First-principles data

DFT (r2SCAN) gives a (001)-oriented surface of orthorhombic NiTiVS4 (Imma) (Ni termination above V2S4 and, on the other side, Ti2S4 termination above Ni) an average surface energy of 0.49 J m⁻² and an average isotropic surface stress (positive = tensile) of 0.5 N/m. DFT (r2SCAN) gives a (100)-oriented surface of monoclinic ordered CdGeAs0.5P1.5 (C2) (a half layer of AsP termination above CdGe) an average surface energy of 0.76 J m⁻² and an average isotropic surface stress (positive = tensile) of 1.3 N/m. r2SCAN+U gives the (100) surface of CrAsO4 (Imma) (ending in O (out of 3 O) over CrAsO2 and, on the other side, ending in 2 O (out of 3 O) over 2 O, Cr2As2, 2 O, 3 O and CrAsO2) an average surface energy of 1.09 J m⁻², a filled surface-state level above Ev of 0.82 eV, a surface LUMO depth below the bulk conduction band minimum of 0.52 eV and an average isotropic surface stress (positive = tensile) of 0.3 N/m. DFT (r2SCAN) gives a (001)-oriented surface of orthorhombic ScMgPt2Ga4 (Amm2) (Mg termination above 2 Ga and, on the other side, Sc termination above 2 Ga) an average surface energy of 1.22 J m⁻² and an average isotropic surface stress (positive = tensile) of 0.5 N/m. DFT (r2SCAN) gives a (001)-oriented surface of tetragonal BaIr2GaP (I4mm) (a half layer of Ba termination above P and, on the other side, a half layer of Ba termination above Ga) an average surface energy of 0.79 J m⁻² and an average isotropic surface stress (positive = tensile) of 0.8 N/m. DFT (r2SCAN) predicts that a (001)-oriented surface of tetragonal V2CrGe (P4_2/mmc) (Cr termination above V2Ge and, on the other side, V2Ge termination above Cr) has an average surface energy of 2.42 J m⁻² and an average isotropic surface stress (positive = tensile) of 1.5 N/m. DFT (r2SCAN) predicts that a (001)-oriented surface of tetragonal LaMgNiSn2 (P4/nmm) (a half layer of Sn termination above La and, on the other side, a half layer of Sn termination above 2 Mg) has an average surface energy of 1.24 J m⁻² and an average isotropic surface stress (positive = tensile) of 0.7 N/m. DFT (r2SCAN) predicts that the (10-10) surface of PrNi4B (P6/mmm) (ending in NiB over 4 Ni and, on the other side, ending in Pr2Ni2 over NiB) has an average surface energy of 1.96 J m⁻² and an average isotropic surface stress (positive = tensile) of 2.1 N/m.